Zn(C2H5)2Cl on Ru(0001)
functional: rev-vdW-DF2
net charge of the adsorbed species by Bader analysis: -0.39 e
adsorption-induced work function shift Δφ for a surface area of 1.02 nm² per adsorbate: -1.04 eV
largest harmonic frequency of the adsorbed species: 2985 cm^-1

AlMe3 adsorbed on bare anatase TiO2(101), coverage 0.86 per nm², intact
functional: r2SCAN+rVV10
net charge of the adsorbed species by Bader partitioning: 0.24 e
vacuum energy level shift on adsorption: 0.16 eV

MoOCl4-adsorbed α-cristobalite SiO2 (101) surface, 4.9 single silanol groups/nm², molecular adsorption, coverage 0.61 nm⁻²
functional: r2SCAN+rVV10
net charge of the adsorbed species by Bader partitioning: -0.01 e
vacuum energy level shift on adsorption: 0.24 eV

Sn(NMe2)4 adsorbed on amorphous HfO2 with 6.7 OH per nm², molecular adsorption, coverage 0.84 nm⁻²
functional: r2SCAN+rVV10
remark: one small patch, and a learned potential made the glass; at best metastable, as a reacted form is lower in r2SCAN+rVV10; a bond of the surface opens
net charge of the adsorbed species by Bader partitioning: 0.08 e
vacuum energy level shift on adsorption: -0.24 eV

CN adsorbed on the Co/Si termination of CoSi2(110)
functional: rev-vdW-DF2
net charge of the adsorbed species by Bader analysis: -1.37 e
adsorption-induced work function shift Δφ for a surface area of 1.21 nm² per adsorbate: 0.00 eV
largest harmonic frequency of the adsorbed species: 1684 cm^-1

CH3CH2CH2C adsorbate on the silicon-terminated (112) face of tetragonal-phase WSi2
functional: rev-vdW-DF2
net charge of the adsorbed species by Bader analysis: -1.61 e
adsorption-induced work function shift Δφ for a surface area of 1.24 nm² per adsorbate: -0.26 eV
largest harmonic frequency of the adsorbed species: 3002 cm^-1

Rh(CH2CHCH)(CO)2 on Rh(111)
functional: rev-vdW-DF2
net charge of the adsorbed species by Bader analysis: -0.35 e
adsorption-induced work function shift Δφ for a surface area of 1.01 nm² per adsorbate: -0.21 eV
largest harmonic frequency of the adsorbed species: 3101 cm^-1

NbCl5 on an unpassivated Ge(100) wafer surface, p(2×2) with buckled dimers, molecular adsorption, coverage 0.78 nm⁻²
functional: r2SCAN+rVV10
remark: partly dissociated, with a bond stretched by over 18%
net charge of the adsorbed species by Bader partitioning: -0.47 e
vacuum energy level shift on adsorption: 0.35 eV

1,2,4-triazole adsorbed on amorphous Si2N2O with 1.7 NH2, 3.4 OH and 3.4 NH per nm², coverage 0.85 per nm², intact
functional: r2SCAN+rVV10
remark: one small patch, and a learned potential made the glass; the surface is metastable, as it has a lower form
net charge of the adsorbed species by Bader partitioning: 0.03 e
vacuum energy level shift on adsorption: 0.31 eV

CH2CH2OH on W(110)
functional: rev-vdW-DF2
net charge of the adsorbed species by Bader analysis: -0.48 e
adsorption-induced work function shift Δφ for a surface area of 1.14 nm² per adsorbate: -0.84 eV
largest harmonic frequency of the adsorbed species: 3574 cm^-1

Ir(cyclo[C(CHCH3)CHCHCHCH])(chd) adsorbed on Ir(211), chd: 1,3-cyclohexadiene
functional: rev-vdW-DF2
net charge of the adsorbed species by Bader analysis: -0.11 e
adsorption-induced work function shift Δφ for a surface area of 1.82 nm² per adsorbate: -0.99 eV
largest harmonic frequency of the adsorbed species: 3117 cm^-1

1,3-diisopropyltriazene adsorbed on hydroxylated α-Al2O3(0001), with 15.3 bridging OH per nm², molecular adsorption, coverage 0.73 nm⁻²
functional: r2SCAN+rVV10
net charge of the adsorbed species by Bader partitioning: 0.02 e
vacuum energy level shift on adsorption: 0.03 eV

CH2CHC adsorbed on the Co/Si termination of CoSi(100)
functional: rev-vdW-DF2
net charge of the adsorbed species by Bader analysis: -1.57 e
adsorption-induced work function shift Δφ for a surface area of 1.17 nm² per adsorbate: -0.25 eV
largest harmonic frequency of the adsorbed species: 3118 cm^-1

Si(100)-(2×1) with one NH2 and one H on each dimer (NH2 all on the same side of the row) and adsorbed BF3, molecular adsorption, coverage 0.85 nm⁻²
functional: r2SCAN+rVV10
net charge of the adsorbed species by Bader partitioning: -0.13 e
vacuum energy level shift on adsorption: 0.25 eV

Ti(NH3)Cl2 adsorbed on the N/Ti termination of TiN(100)
functional: rev-vdW-DF2
net charge of the adsorbed species by Bader analysis: -0.03 e
adsorption-induced work function shift Δφ for a surface area of 1.07 nm² per adsorbate: -0.20 eV
largest harmonic frequency of the adsorbed species: 3461 cm^-1

Ti(NMe2)4 adsorbed on bare Mo(110), coverage 0.89 per nm², intact
functional: r2SCAN+rVV10
net charge of the adsorbed species by Bader partitioning: -0.58 e
ΔΦ_ads: -1.65 eV

CCHCHCHCC on Cu(111)
functional: rev-vdW-DF2
net charge of the adsorbed species by Bader analysis: -1.00 e
adsorption-induced work function shift Δφ for a surface area of 0.9 nm² per adsorbate: -0.69 eV
largest harmonic frequency of the adsorbed species: 3068 cm^-1

SiH4 adsorbed on a β-Si3N4(0001) surface terminated with 6.0 NH2 nm⁻² and 6.0 NH nm⁻², molecular adsorption, coverage 0.67 nm⁻²
functional: r2SCAN+rVV10
net charge of the adsorbed species by Bader partitioning: -0.02 e
vacuum energy level shift on adsorption: 0.20 eV

atomic H adsorbed on Ni/Si-terminated NiSi(111) precovered with 2.6 Si per nm², 1.16 nm² cell
functional: rev-vdW-DF2
net charge of the adsorbed species by Bader analysis: -0.60 e
work-function difference between the surface with and without the adsorbate: -0.03 eV
largest harmonic frequency of the adsorbed species: 2029 cm^-1

SiCl2F surface species on C54-TiSi2(131) with Si and Ti in the outermost layer (axis lengths a < b < c)
functional: rev-vdW-DF2
remark: some starts fell apart, so it may be short-lived
net charge of the adsorbed species by Bader analysis: -0.81 e
adsorption-induced work function shift Δφ for a surface area of 1.11 nm² per adsorbate: 0.56 eV
largest harmonic frequency of the adsorbed species: 821 cm^-1

C(CH3)(SiH)CHCHCHCH ring adsorbed on the silicon-terminated (210) face of HfSi (axes ordered b < c < a)
functional: rev-vdW-DF2
net charge of the adsorbed species by Bader analysis: -0.49 e
adsorption-induced work function shift Δφ for a surface area of 1.07 nm² per adsorbate: -0.42 eV
largest harmonic frequency of the adsorbed species: 3120 cm^-1

SiHOC(CH3)(CHC(CH3)(O)) adsorbed on Ru/Si-terminated CsCl-type RuSi(110)
functional: rev-vdW-DF2
net charge of the adsorbed species by Bader analysis: -0.62 e
adsorption-induced work function shift Δφ for a surface area of 0.97 nm² per adsorbate: -0.66 eV
largest harmonic frequency of the adsorbed species: 3049 cm^-1

HfI4 adsorbed on 4H-SiC(0001), with one OH on each top Si atom, coverage 1.02 per nm², intact
functional: r2SCAN+rVV10
remark: an idealized termination
net charge of the adsorbed species by Bader partitioning: 0.11 e
vacuum energy level shift on adsorption: 1.86 eV

RuCpEt(CO)2 adsorbed on Si0.5Ge0.5(100)-(2×1), with one H on each dimer atom, molecular adsorption, coverage 0.82 nm⁻²
functional: r2SCAN+rVV10
remark: one random arrangement of the alloy
net charge of the adsorbed species by Bader partitioning: -0.03 e
vacuum energy level shift on adsorption: -0.27 eV